Task: estimate the DFT (r2SCAN) result for an O atom (bonded to 3 In and 1 Zn; 3.20 Å from the defect) at an O vacancy with one H 2.5 Å away (charge -1; as H on metal; the missing O was bonded to 2 In, 1 Ga and 1 Zn; the metals nearest to the vacant site are In at 1.6 Å, Ga at 1.7 Å, Zn at 2.3 Å, In at 2.6 Å and In at 3.5 Å) in a-In–Ga–Zn–O with cation ratio In:Ga:Zn = 2:3:1 (remark: not checked against measurements; a learned potential made the glass; metals trap two of the electrons, and in HSE06 such forms are almost never as stable as charge +1; without the cell's charged background, about 0.2 eV higher per unit of positive charge; with the core hole its sign may differ).
Answer: initial-state O 1s binding-energy shift (relative to its element's mean in the defect-free film) -0.24 eV and initial-state O 1s binding-energy shift (relative to the same atom without the defect) -0.03 eV

Task: estimate the DFT (r2SCAN) result for an O atom (bonded to 2 In, 1 Ga and 1 Zn; 3.03 Å from the defect) at interstitial H (charge -1; as a hydroxyl; nearest metals Ga at 2.5 Å, Ga at 2.5 Å, Ga at 2.8 Å, In at 2.8 Å and In at 3.0 Å) in a-In–Ga–Zn–O with cation ratio In:Ga:Zn = 1:2:1 (remark: not checked against measurements; a learned potential made the glass; it may ionize in a larger cell; metals trap two of the electrons, and in HSE06 such forms are almost never as stable as charge +1; includes a lasting rearrangement of the glass; without the cell's charged background, about 0.2 eV higher per unit of positive charge; with the core hole its sign may differ).
Answer: initial-state O 1s binding-energy shift (relative to its element's mean in the defect-free film) -0.26 eV and initial-state O 1s binding-energy shift (relative to the same atom without the defect) 0.14 eV